Relaxed structures from a DFT study of interstitial Cu at the As core of the 90° Shockley partial in AlAs (F-43m)

They can include metastable forms and reference structures, such as a clean host or a free molecule. Learned potentials proposed many of the starting structures, and made any amorphous part.

The host after the guest has left (288 Al and 288 As atoms), relaxed in r2SCAN:
576
Lattice="19.6482 -19.728 0.0167 22.0094 19.728 -0.0284 0 0 16.0645" pbc="T T T"
Al 22.741 -16.022 0.043
As 22.64 -13.559 0.023
As 15.69 -13.543 0.048
Al 18.018 -12.723 0.035
As 10.994 -10.252 0.045
As 17.984 -10.259 0.02
Al 13.33 -9.413 0.02
Al 20.308 -9.442 0.007
Al 8.608 -6.117 0.037
As 36.27 -3.784 0.048
As 8.514 -3.663 0.038
Al 3.806 -2.864 0.049
As 38.28 -0.423 0.041
Al 35.98 0.409 0.004
As 30.666 6.123 0.039
As 16.76 6.212 -0.008
Al 19.054 7.019 -0.011
Al 33.001 6.988 0.033
As 26.005 9.448 0.002
As 19.062 9.473 0.009
Al 14.459 10.214 0.017
Al 21.365 10.293 0.005
Al 28.332 10.279 0.02
As 28.298 12.745 0.014
As 21.313 12.752 0.024
Al 16.715 13.495 0.021
Al 23.624 13.571 0.018
As 23.5 16.029 0.029
Al 18.88 16.839 0.038
As 20.442 -16.849 0.062
As 3.44 -0.417 0.119
Al 1.109 0.421 0.094
Al 7.929 0.4 0.056
As 35.491 2.847 0.081
Al 30.659 3.643 0.08
Al 37.815 3.724 0.05
As 14.43 12.659 0.064
Al 31.926 -3.027 0.208
Al 13.987 0.617 0.239
As 32.492 -0.626 0.745
Al 11.661 0.605 1.358
As 28.828 -0.478 1.837
As 12.262 -3.57 1.864
As 34.742 -0.605 1.879
As 22.028 -0.403 1.938
Al 24.374 0.434 1.859
As 10.981 2.93 1.918
As 24.708 2.88 1.95
Al 8.719 6.999 1.949
As 19.175 -13.555 2.042
As 26.07 -13.531 1.993
Al 21.488 -12.737 2.027
As 14.477 -10.269 2.034
As 21.451 -10.276 2.013
As 28.337 -10.288 1.979
Al 23.758 -9.452 2.002
Al 30.652 -9.541 1.986
Al 16.815 -9.44 2.028
As 30.638 -7.107 1.979
As 16.856 -6.97 2.021
As 23.783 -6.993 1.987
As 9.842 -6.898 2.042
Al 19.192 -6.153 2.002
Al 26.092 -6.192 1.974
Al 12.193 -6.052 1.965
As 19.33 -3.689 1.995
As 26.187 -3.726 1.95
Al 21.667 -2.854 1.962
Al 28.49 -2.941 1.951
Al 14.707 -2.808 1.978
As 15.288 -0.416 2.048
Al 17.564 0.417 2.001
As 4.234 2.868 2.028
As 17.785 2.879 1.986
Al 6.497 3.749 1.976
Al 20.087 3.715 1.979
Al 27.072 3.682 1.958
Al 13.247 3.791 1.96
As 27.153 6.15 1.993
As 34.153 6.091 2.038
As 13.307 6.226 1.988
As 20.187 6.177 1.995
Al 15.61 6.994 2.004
Al 22.498 7.003 1.992
Al 29.495 6.968 2.05
As 15.611 9.439 2.026
As 22.523 9.467 2.012
As 29.52 9.453 2.032
Al 17.903 10.27 2.023
Al 24.843 10.288 2.014
As 24.806 12.753 2.026
Al 20.143 13.56 2.037
Al 27.129 13.591 2.029
Al 22.304 16.855 2.039
As 16.976 -16.838 2.084
Al 19.293 -16.013 2.066
Al 14.483 -12.751 2.053
Al 9.832 -9.389 2.055
Al 32.926 -6.324 2.11
As 5.025 -3.672 2.062
Al 35.135 -3.038 2.072
Al 7.353 -2.791 2.083
Al 4.642 0.421 2.097
Al 39.278 0.433 2.088
As 31.763 2.792 2.145
Al 34.2 3.595 2.071
As 17.85 12.727 2.05
As 20.01 16.02 2.059
As 21.958 19.309 2.059
As 32.882 -3.891 2.245
As 7.022 -0.344 2.2
Al 31.04 0.428 2.392
As 11.809 -0.384 3.676
Al 27.662 0.407 3.783
As 29.469 -3.957 3.934
Al 25.076 -2.884 3.945
Al 11.207 -2.753 3.935
As 25.369 -0.426 3.908
Al 9.876 3.771 3.949
As 9.865 6.217 3.95
As 22.63 -13.572 4.034
Al 24.93 -12.753 4.016
Al 18.002 -12.74 4.046
As 17.975 -10.277 4.031
As 24.88 -10.301 4.006
Al 20.297 -9.457 4.019
Al 27.183 -9.515 3.99
Al 13.318 -9.392 4.034
As 27.17 -7.075 3.982
As 20.333 -6.995 4.006
As 13.338 -6.903 4.005
Al 29.485 -6.375 3.982
Al 22.646 -6.167 3.99
Al 15.697 -6.115 4.027
As 22.765 -3.706 3.97
As 15.804 -3.648 4.029
Al 18.185 -2.844 4.001
As 38.016 -0.415 4.04
Al 14.109 0.394 4.027
Al 20.921 0.431 3.983
As 28.208 2.825 3.992
As 14.339 2.866 3.954
As 21.225 2.884 3.985
As 7.574 3.006 4.008
Al 16.636 3.692 3.989
Al 23.554 3.716 3.97
Al 37.785 3.699 4.048
As 16.731 6.153 4.007
As 23.66 6.18 3.996
Al 12.163 6.998 3.991
Al 19.03 6.987 4.006
Al 25.992 6.999 4.005
Al 32.994 6.97 4.048
As 12.154 9.431 3.989
As 19.049 9.448 4.027
As 26.029 9.472 4.02
Al 14.459 10.212 4.041
Al 21.353 10.279 4.023
Al 28.361 10.318 4.038
As 21.302 12.74 4.042
As 28.363 12.806 4.03
Al 23.613 13.562 4.034
As 23.481 16.02 4.043
As 20.446 -16.852 4.069
Al 22.749 -16.028 4.054
As 15.672 -13.565 4.058
As 10.993 -10.268 4.057
Al 8.685 -6.001 4.054
As 36.222 -3.74 4.136
As 8.716 -3.486 4.058
Al 3.782 -2.873 4.061
As 3.423 -0.422 4.056
As 18.585 -0.402 4.053
Al 1.096 0.419 4.067
Al 35.602 0.402 4.095
As 35.434 2.856 4.077
Al 30.604 3.636 4.131
As 30.65 6.115 4.085
As 14.426 12.651 4.094
Al 16.693 13.526 4.068
Al 18.832 16.863 4.06
Al 31.668 -3.067 4.22
Al 8.053 0.606 4.287
As 31.098 -0.647 4.658
Al 10.378 0.599 5.386
As 28.801 -0.688 5.636
Al 28.41 -3.11 5.919
Al 24.33 0.449 5.937
As 10.992 2.932 5.937
As 26.064 -13.538 6.037
Al 21.479 -12.75 6.042
As 21.435 -10.29 6.029
As 28.334 -10.302 5.997
As 14.49 -10.246 6.039
Al 23.741 -9.475 6.011
Al 30.649 -9.546 6.013
Al 16.825 -9.434 6.038
As 30.63 -7.117 6.003
As 16.865 -6.972 6.022
As 23.751 -7.02 6.001
Al 19.198 -6.156 6.014
Al 26.058 -6.247 5.988
Al 12.191 -6.05 6.034
As 26.104 -3.793 5.959
As 19.332 -3.698 6
As 12.253 -3.564 6.03
Al 21.665 -2.863 5.985
Al 7.321 -2.806 6.05
As 22.025 -0.415 5.986
As 4.221 2.87 6.05
As 17.759 2.873 6.003
As 24.695 2.891 5.988
Al 6.496 3.743 6.04
Al 13.279 3.723 5.972
Al 20.073 3.702 5.993
Al 27.054 3.698 5.994
As 13.299 6.176 5.989
As 20.18 6.166 6.01
As 27.148 6.162 6.022
Al 8.719 6.984 5.969
Al 15.599 6.976 6.017
Al 22.493 6.996 6.006
As 15.608 9.425 6.043
As 22.52 9.458 6.025
Al 17.898 10.267 6.038
Al 24.839 10.279 6.028
As 24.799 12.741 6.035
Al 20.139 13.571 6.048
Al 27.12 13.572 6.032
Al 22.3 16.865 6.048
As 21.946 19.321 6.04
As 16.959 -16.843 6.082
Al 19.281 -16.024 6.07
As 19.165 -13.564 6.055
Al 14.511 -12.716 6.065
Al 9.833 -9.393 6.063
As 9.843 -6.902 6.057
Al 32.905 -6.283 6.104
As 5.005 -3.701 6.053
Al 35.039 -2.895 6.132
Al 14.669 -2.785 6.058
As 6.749 -0.409 6.119
Al 4.475 0.409 6.091
Al 17.393 0.426 6.055
Al 39.221 0.423 6.053
Al 34.264 3.697 6.104
As 34.191 6.164 6.06
Al 29.492 6.974 6.084
As 29.519 9.457 6.055
As 17.849 12.727 6.068
As 20.002 16.036 6.064
As 32.824 -3.831 6.202
As 34.578 -0.44 6.194
As 15.008 -0.341 6.177
As 31.918 2.839 6.151
Al 32.224 0.419 6.502
As 10.225 -0.404 7.688
Al 27.882 0.392 7.734
As 29.474 -3.954 7.944
Al 10.839 -2.781 7.946
As 25.52 -0.425 7.878
Al 24.917 -12.726 8.032
As 24.874 -10.283 8.022
Al 27.184 -9.516 8.006
Al 20.303 -9.446 8.038
As 27.172 -7.077 7.998
As 20.334 -6.984 8.028
As 13.37 -6.94 8.02
Al 29.486 -6.372 8.006
Al 22.65 -6.165 8.012
Al 15.721 -6.135 8.034
As 15.857 -3.68 8.023
As 22.774 -3.699 7.996
Al 18.216 -2.859 8.019
Al 25.09 -2.876 7.963
As 18.598 -0.417 8.011
Al 20.917 0.433 7.989
As 28.28 2.822 7.97
As 7.635 2.875 8.023
As 21.211 2.885 8.005
As 14.416 3.017 8.007
Al 23.54 3.721 7.997
Al 9.892 3.759 7.951
Al 16.698 3.764 8.016
As 9.86 6.203 7.975
As 16.761 6.208 8.026
As 23.646 6.179 8.018
Al 12.167 6.974 7.999
Al 19.054 7.016 8.021
Al 25.977 6.99 8.029
As 12.156 9.414 8.004
As 19.065 9.47 8.039
As 26.006 9.454 8.04
Al 14.452 10.226 8.047
Al 21.366 10.294 8.034
As 28.301 12.745 8.049
As 21.316 12.754 8.047
Al 23.626 13.573 8.044
As 23.502 16.031 8.045
As 20.433 -16.854 8.079
Al 22.734 -16.032 8.068
As 22.627 -13.573 8.05
As 15.692 -13.535 8.075
Al 18.018 -12.721 8.065
As 10.994 -10.25 8.077
As 17.981 -10.258 8.051
Al 13.331 -9.411 8.051
Al 8.611 -6.118 8.069
As 8.518 -3.664 8.069
As 36.208 -3.713 8.12
Al 3.808 -2.862 8.071
As 3.431 -0.416 8.13
As 38.132 -0.404 8.096
Al 1.095 0.418 8.085
Al 7.934 0.4 8.085
Al 35.785 0.441 8.146
As 35.487 2.895 8.105
Al 30.687 3.601 8.141
Al 37.816 3.731 8.069
As 30.676 6.094 8.097
Al 33.005 6.991 8.071
Al 28.334 10.28 8.061
As 14.413 12.677 8.088
Al 16.685 13.548 8.069
Al 18.834 16.867 8.074
Al 31.685 -3.077 8.233
Al 13.987 0.618 8.275
As 31.268 -0.65 8.659
Al 11.662 0.606 9.392
As 28.934 -0.653 9.64
As 12.262 -3.568 9.899
Al 28.457 -3.077 9.932
Al 24.406 0.436 9.918
As 26.069 -13.533 10.025
As 21.447 -10.279 10.045
As 28.338 -10.29 10.014
Al 23.753 -9.464 10.035
Al 30.656 -9.542 10.029
As 30.642 -7.108 10.023
As 23.769 -7.008 10.02
Al 26.078 -6.23 10.005
Al 19.203 -6.144 10.04
Al 12.195 -6.049 9.998
As 26.145 -3.769 9.973
As 19.341 -3.682 10.036
Al 14.707 -2.807 10.015
Al 21.68 -2.849 10.01
As 22.054 -0.4 9.992
Al 17.558 0.418 10.048
As 10.979 2.931 9.953
As 17.781 2.879 10.023
As 24.72 2.885 9.989
Al 6.495 3.748 10.008
Al 20.081 3.718 10.019
Al 27.091 3.676 9.985
Al 13.245 3.795 9.994
As 27.162 6.146 10.027
As 13.304 6.231 10.026
As 20.184 6.178 10.028
Al 8.72 6.997 9.984
Al 15.608 6.997 10.033
Al 22.494 7.009 10.028
As 22.523 9.471 10.043
Al 17.902 10.274 10.045
Al 24.842 10.295 10.047
As 16.984 -16.826 10.103
Al 19.298 -16.008 10.089
As 19.18 -13.55 10.071
Al 14.525 -12.704 10.088
Al 21.491 -12.738 10.059
As 14.498 -10.233 10.068
Al 9.834 -9.386 10.09
Al 16.832 -9.419 10.062
As 16.866 -6.954 10.056
As 9.843 -6.896 10.075
Al 32.92 -6.274 10.122
As 5.026 -3.667 10.087
Al 35.077 -2.882 10.142
Al 7.354 -2.789 10.112
As 15.284 -0.415 10.088
Al 4.641 0.422 10.113
Al 39.322 0.447 10.066
As 4.229 2.868 10.056
Al 34.305 3.712 10.123
As 34.205 6.177 10.079
Al 29.509 6.958 10.094
As 15.61 9.444 10.051
As 29.525 9.446 10.07
As 17.854 12.732 10.061
As 24.807 12.759 10.054
Al 20.147 13.565 10.056
Al 27.13 13.597 10.058
As 20.02 16.024 10.061
Al 22.313 16.856 10.052
As 21.987 19.311 10.056
As 32.853 -3.821 10.22
As 34.688 -0.421 10.204
As 7.022 -0.342 10.226
As 31.969 2.813 10.18
Al 32.328 0.391 10.565
As 11.802 -0.383 11.71
Al 27.962 0.408 11.762
As 25.589 -0.418 11.882
Al 24.935 -12.747 12.049
As 24.888 -10.294 12.04
Al 27.192 -9.504 12.025
As 27.187 -7.061 12.018
As 20.353 -6.978 12.042
As 13.343 -6.891 12.04
Al 29.502 -6.345 12.026
Al 22.669 -6.151 12.029
As 29.501 -3.921 11.971
As 22.812 -3.687 12.01
Al 25.136 -2.865 11.986
Al 11.204 -2.752 11.969
Al 18.194 -2.838 12.04
Al 20.94 0.434 12.025
As 28.31 2.838 11.981
As 14.336 2.867 11.987
As 21.228 2.889 12.019
As 7.57 3.009 12.041
Al 16.631 3.696 12.022
Al 23.558 3.721 11.999
Al 9.873 3.775 11.984
As 9.865 6.222 11.987
As 16.728 6.157 12.037
As 23.66 6.184 12.027
Al 12.162 7.009 12.03
Al 19.028 6.988 12.035
Al 25.992 7.002 12.031
As 12.155 9.446 12.036
As 19.05 9.447 12.048
As 26.029 9.476 12.049
As 20.446 -16.846 12.098
Al 22.75 -16.025 12.085
As 22.636 -13.567 12.067
As 15.709 -13.528 12.093
Al 18.032 -12.715 12.082
As 17.995 -10.254 12.066
As 11.001 -10.249 12.095
Al 13.328 -9.378 12.07
Al 20.315 -9.44 12.055
Al 15.704 -6.107 12.063
Al 8.684 -5.997 12.086
As 36.266 -3.733 12.103
As 15.811 -3.642 12.064
As 8.712 -3.482 12.091
Al 3.786 -2.87 12.087
As 3.44 -0.418 12.078
As 18.599 -0.397 12.093
As 38.256 -0.402 12.089
Al 1.122 0.426 12.076
Al 14.101 0.396 12.062
Al 35.95 0.467 12.088
As 35.52 2.906 12.123
Al 37.84 3.743 12.09
As 30.691 6.089 12.111
Al 33.016 6.994 12.087
Al 14.461 10.227 12.061
Al 21.353 10.281 12.051
Al 28.36 10.324 12.066
As 14.436 12.671 12.095
As 21.307 12.741 12.062
As 28.36 12.812 12.061
Al 16.711 13.534 12.074
Al 23.616 13.565 12.061
As 23.488 16.023 12.063
Al 18.883 16.863 12.076
Al 30.729 3.594 12.158
Al 31.725 -3.069 12.262
Al 8.043 0.608 12.32
As 31.376 -0.643 12.777
Al 10.368 0.599 13.42
As 29.01 -0.597 13.702
Al 24.451 0.435 13.92
As 28.342 -10.281 14.035
Al 23.761 -9.452 14.046
As 23.786 -6.993 14.037
Al 26.097 -6.204 14.025
Al 19.21 -6.147 14.048
As 19.355 -3.688 14.032
As 26.191 -3.743 14.003
Al 28.508 -3.017 13.968
Al 21.694 -2.851 14.014
As 22.109 -0.407 13.995
As 10.989 2.931 13.97
As 17.758 2.878 14.034
As 24.723 2.887 13.995
Al 13.276 3.723 14.005
Al 20.072 3.709 14.022
Al 27.083 3.687 13.982
As 13.299 6.176 14.022
As 20.178 6.172 14.041
As 27.158 6.156 14.033
Al 8.722 6.999 14.005
Al 15.597 6.981 14.046
Al 22.491 6.999 14.036
As 16.985 -16.832 14.132
Al 19.301 -16.011 14.113
As 19.183 -13.55 14.093
As 26.068 -13.528 14.073
Al 14.53 -12.702 14.098
Al 21.495 -12.735 14.078
As 21.454 -10.274 14.064
As 14.501 -10.233 14.074
Al 30.651 -9.508 14.057
Al 9.834 -9.387 14.097
Al 16.836 -9.424 14.072
As 30.646 -7.066 14.056
As 16.876 -6.963 14.056
As 9.841 -6.897 14.091
Al 32.948 -6.298 14.132
Al 12.191 -6.047 14.068
As 4.999 -3.698 14.088
As 12.252 -3.561 14.064
Al 35.145 -2.923 14.115
Al 7.316 -2.804 14.084
Al 14.668 -2.783 14.09
As 34.913 -0.452 14.074
Al 4.467 0.412 14.13
Al 17.391 0.43 14.083
Al 39.375 0.445 14.093
As 4.219 2.875 14.085
Al 6.494 3.749 14.075
Al 34.316 3.717 14.138
As 34.214 6.18 14.096
Al 29.5 6.977 14.086
As 15.607 9.431 14.066
As 22.517 9.462 14.057
As 29.521 9.46 14.076
Al 17.904 10.258 14.059
Al 24.837 10.281 14.058
As 17.864 12.712 14.072
As 24.795 12.743 14.068
Al 20.153 13.561 14.076
Al 27.117 13.575 14.064
As 20.032 16.021 14.085
Al 22.326 16.859 14.081
As 22.051 19.321 14.083
As 32.925 -3.859 14.21
As 6.742 -0.407 14.155
As 15.008 -0.34 14.207
As 31.991 2.815 14.215
Al 32.677 0.439 14.54
As 10.22 -0.404 15.722
Al 27.966 0.428 15.839
As 25.585 -0.414 15.908
Al 27.212 -9.461 16.041
As 27.23 -7.003 16.037
Al 22.664 -6.154 16.044
As 22.803 -3.688 16.025
As 29.61 -3.749 16.027
Al 18.218 -2.856 16.041
Al 25.127 -2.859 16
Al 10.835 -2.78 15.979
As 18.613 -0.415 16.025
Al 20.938 0.432 15.985
As 21.219 2.886 16.025
As 28.268 2.864 15.989
As 14.417 3.015 16.037
Al 23.552 3.713 16.008
Al 9.891 3.76 15.983
Al 16.698 3.768 16.046
As 9.86 6.204 16.007
As 23.65 6.173 16.041
Al 12.166 6.975 16.029
Al 25.982 6.982 16.047
As 12.159 9.415 16.033
Al 24.929 -12.703 16.067
As 24.901 -10.251 16.057
As 20.345 -6.978 16.06
As 13.37 -6.942 16.053
Al 29.539 -6.221 16.052
Al 15.721 -6.136 16.065
As 15.858 -3.68 16.052
As 7.634 2.876 16.055
